Calculated properties

At the r²SCAN+rVV10 level, the reaction SbCl3(g) → SbCl2* + Cl* (dissociative adsorption) at two bonded surface atoms (bare Ge and bare Ge) on H/Ge(110) surface, H-covered everywhere but the reaction site (1.36 nm² cell) shows a ΔZPE_ads before reaction of 0.01 eV and a zero-point energy correction to the reaction energy from the separated reactants to the product of 0.03 eV.